Calculated properties

Crystal  Space group  System  Functional  Remark  Result
amorphous HfO2 with 6.7 OH per nm²  -  reaction O-H* + Hf(NMe2)4 → O-Hf(NMe2)3* + HNMe2 (Hf(NMe2)4 = tetrakis(dimethylamido)hafnium) at a full inhibitor layer of hexamethyldisilazane (bound by SiMe3(NHSiMe3) + H* → SiC3H9* + SiC3H11N; 2.5 per nm²), 1.19 nm² cell, gas at 10 Pa  transition-state theory on rev-vdW-DF2//r²SCAN+rVV10  not checked against measurements; a surface atom is drawn up, over an unknown barrier; one patch of a glass that a learned potential made; the top may be a constrained point on the way into the layer; with estimated vibrations  log10 of the reverse rate constant in s⁻¹ (250 °C) 4.7
NH3-assisted hydrolysis of the Ga–As bond in the GaAs cluster model Ga(OH)2(H2O)-AsH2 in aqueous solution  -  3 extra explicit H2O, [etchant] = 1 M, hydrolysis pathway  r²SCAN-D4/SMD//B3LYP-D4  this method missed its lab check; the metal has fewer neighbors than in many solids, so may react far more easily than its film; the metal may hold too few waters; ωB97M-V's barriers on metals are below measured ones  Gibbs energy barrier at 25 °C (largest rise from the reactants or any minimum reached first, even off the path) 81.6 kJ/mol; log10 of the Eyring rate per bond in s⁻¹ (25 °C, 1 mol/L of etchant) -1.5
Si–Se pair (neutral atoms, isolated)  -  lowest electronic state found, unrestricted calculation  scalar-relativistic r²SCAN  -  expectation value of S² (0.2 Å apart) 2.00; expectation value of S² (0.25 Å apart) 6.00; expectation value of S² (0.3 Å apart) 6.00; expectation value of S² (0.35 Å apart) 2.01; expectation value of S² (0.4 Å apart) 2.01; expectation value of S² (0.45 Å apart) 2.01
BuOH adsorbed on bare TiN(100)  -  coverage 0.86 × 10¹⁴ cm⁻², molecular state  rev-vdW-DF2  -  shortest bond from adsorbate O to surface Ti 2.29 Å
the aqueous equilibrium [BiF(H2O)7]²⁺ ⇌ [BiF(OH)(H2O)3]⁺ + 3 H2O + H⁺  -  -  LC-ωPBE-D3(BJ)/SMD//B3LYP-D4 with no outer waters and a literature proton hydration energy  the same calculation in ωB97M-V/SMD missed its lab check; the method's mean absolute error on like measurements is 4.1 log units  pKa at 25 °C -2.2
H interstitial at the a-SiO2/a-InGaZnO4 interface, structural model 2  -  4.0 Å deep in the amorphous SiO2 measured from interface #2, number of bonds: 1 to O for charge +1 e, 1 to Si for charge -1 e  TASK  one site in one model; one charge is only metastable; its depth differs with its charge; the same calculation in HSE06 missed its lab check  transition level above valence band of amorphous InGaZnO4 (+1/0) 4.82 eV; transition level above valence band of amorphous InGaZnO4 (+1/-1) 3.40 eV
silicon  -  complex of carbon at an interstitial site and an arsenic substitutional, charge 0, spin 1/2, about Cs symmetry, nucleus: Si with 3 Si at 2.31 to 2.37 Å and 1 As at 2.34 Å, 3.36 Å from the atom with the most spin, mean of 2 alike  PBEsol on HSE06 geometries  sensitive to the k-mesh  net spin on the atom (in its Voronoi cell) 0.029 electrons
amorphous In-Ga-Zn oxide (In:Ga:Zn = 3:1:2)  -  Ga atom (bonded to 5 O; 3.51 Å from the defect) at an O vacancy (charge +2; the missing O was bonded to 1 In, 1 Ga and 2 Zn; nearest metals Zn at 2.6 Å, Zn at 2.9 Å, Ga at 3.1 Å, In at 3.1 Å and In at 3.4 Å)  DFT (r2SCAN)  such values missed their lab check; a learned potential made the glass; includes a lasting rearrangement of the glass  quadrupole coupling C_Q of ⁷¹Ga -23.6 MHz; field-gradient asymmetry η 0.39
disilicon dinitride oxide  Cmc21  silicon-site germanium, dopant-favourable growth limit, (Δμ_Ge, Δμ_Si) = (0, -1.69) eV with respect to the elements  r²SCAN with HSE06 band edges  an unsure finite-size correction; not checked against measurements  formation energy with Fermi level at valence band top (charge -3) 18.77 eV; formation energy with Fermi level at valence band top (charge -4) 25.55 eV
the gas-phase ion-pair formation e⁻ + SnBr3I → SnBr3⁺ + I⁻ + e⁻  -  -  ωB97M-V//ωB97X-D3(BJ)  not checked against measurements  thermochemical threshold energy at 0 K 7.60 eV
one Mg atom replacing one Al atom 1.1 Å under the Al-terminated (110) face of Al3Ti  -  -  rev-vdW-DF2  this method missed its lab check on pure metals  substitution energy (Mg taken from solid Mg, Al returned to solid Al) 0.90 eV; segregation energy (from the like site 4.0 Å deep, negative if this site is favored) -0.12 eV
Si-N bond breaking by HF2⁻ (aqueous, SiO_xN_y cluster model Si(NHSiH3)(OSiH3)(OH)-NHSiH3)  -  3 additional explicit water molecules, 1 M etchant, associative mechanism  r²SCAN-D4/SMD//B3LYP-D4  this method missed its lab check; ωB97M-V's Si-N barriers are far below those from measured etch rates  Gibbs energy barrier at 25 °C (largest rise from the reactants or any minimum reached first) 42.0 kJ/mol; log10 of the Eyring rate per bond in s⁻¹ (25 °C, 1 mol/L of etchant) 5.4
alpha-cristobalite SiO2 (101) surface carrying 4.9 × 10¹⁴ single silanols/cm²  -  band of the antisymmetric Mo-Cl stretch of Cl bonded to Mo (the higher in wavenumber of 2 such; one mode per cell) at the reacting site before the step O-MoCl4* + NH3 → O-MoCl3(NH2)* + HCl (earlier: MoCl5 binds at O-H and loses Cl as HCl), lateral cell size 1.6 nm²  DFT-PBEsol  such values missed their lab check in r2SCAN+rVV10  harmonic wavenumber 435 cm-1
Ar–Hg pair (neutral atoms, isolated)  -  screened-to-unscreened ratio of the internuclear potential, for the lowest state found  scalar-relativistic r²SCAN  not checked against measurements  screening function (3.5 Å apart) 9.47e-07
amorphous multicomponent oxide with In, Ga and Zn cations in a mole ratio of 10:1:1  -  O atom (neighbours In at 2.12 Å (which has 5 O), In at 2.14 Å (5 O), In at 2.20 Å (5 O), Zn at 2.32 Å (5 O)), defect-free quenched configuration #1  LAK ΔSCF on r²SCAN geometries  not checked against measurements; a learned potential made the glass  core-level O 1s binding-energy shift (relative to its element's mean in the defect-free film) 0.23 eV
reaction PH(NH2)(g) + e⁻ → PH⁺(g) + NH2(g) + 2e⁻  -  -  B2GP-PLYP-D3(BJ)//ωB97X-D3(BJ)  not checked against measurements; a structure keeps a stray imaginary mode  thermochemical threshold energy at 0 K 13.30 eV
layered hexagonal (held flat) Al0.75Sc0.25N with Zn on 8.33% of the cation sites and Si on 8.33% of the cation sites  -  stress-free, one quasi-random Al28Sc12Si4Zn4N48 cell  DFT (LDA)  the same calculation in HSE06 missed its lab check  computed band gap (counting any defect levels) 1.5 eV
one Cs atom on free-standing single-layer h-BN with a one-ring hole of six atoms, mono-H-terminated at its 6 rim atoms  -  -  rev-vdW-DF2 on r²SCAN+rVV10 geometries  the same calculation in r2SCAN+rVV10 missed its lab check  binding energy (at its deepest site, against the free atom, positive if bound) 0.30 eV; energy relative to the free atom (at the transition state for passing through) 2.34 eV; energy relative to an adatom on the pristine sheet (at its deepest site) 0.00 eV; energy relative to an adatom on the pristine sheet (at the transition state for passing through) 2.64 eV
gallium nitride  -  gallium-site molybdenum, μ_tot(q = +3) = 0 μB, μ_tot(q = +2) = 1 μB  HISS  from an extrapolated curve; such barriers missed their lab check, and real ones can be far lower  classical capture barrier from the configuration-coordinate curves (electron capture at charge +3) 2.03 eV
2-atom Rh cluster on the clean buckled-dimer Ge(100)-p(2×2) surface  -  lowest energy found, reactions with the surface allowed  r²SCAN+rVV10  may include a change of the surface itself; an atom lies within the surface; it reacts with the surface, and a lower structure may well be missing  shortest Rh-Rh distance within the cluster 3.01 Å; shortest distance to a surface Ge atom 2.34 Å; net Bader charge on the cluster -1.04 e; net Hirshfeld spin moment on the cluster 0.0 μB; adhesion energy against the free cluster frozen in this shape (positive if bound) 9.46 eV
Cr GB diffusion in fcc Au (along the Σ7 (321)[-111] symmetric tilt GB)  -  -  DFT-PBEsol  the same calculation in r2SCAN missed its lab check; may depend on the cell's width  migration barrier of the pair of substitutional Cr and a vacancy on Au sites (along [1-45]) 0.75 eV; migration barrier of the Cr interstitial or interstitialcy (along [-111]) 0.70 eV; migration barrier of the Cr interstitial or interstitialcy (along [1-45]) 0.70 eV
F on O's site in amorphous In-Ga oxide (In:Ga = 2:1)  -  at an O site originally bonded to Ga at 1.84 Å, In at 2.11 Å, In at 2.20 Å  hybrid DFT (HSE06)  a learned potential made the glass; not checked against measurements; one site in one model  reaction energy of filling the O vacancy (negative if favourable) (from ½F2, charge 0 when empty and +1 when filled, Fermi level at the conduction band minimum) -4.80 eV; reaction energy of filling the O vacancy (negative if favourable) (from ½F2, charge +2 when empty and +1 when filled, Fermi level at the conduction band minimum) -3.35 eV
the reaction SiI2N(CH3)2* → N(CH3)2* + SiI2* on Si-terminated TiSi(210) (axes b < c < a)  -  -  harmonic transition-state theory on RPBE//rev-vdW-DF2  the barrier may be too low, as DFT didn't follow the whole path  log10 of the forward rate constant in s⁻¹ (200 °C) -3.2; log10 of the forward rate constant in s⁻¹ (300 °C) -0.6; log10 of the forward rate constant in s⁻¹ (400 °C) 1.3
self-trapped holes (a peroxide at charge +2) in amorphous In-Zn oxide (In:Zn = 5:1)  -  charge +2, as a peroxide ion, with O bonded to Zn at 1.98 Å, In at 2.46 Å, In at 2.64 Å, and O bonded to In at 2.18 Å, In at 2.32 Å  DFT (r2SCAN)  a learned potential made the glass  O-O bond length 1.493 Å; highest harmonic wavenumber of the defect's atoms, with the host held 823 cm-1; mean Bader charge of that O -0.69 e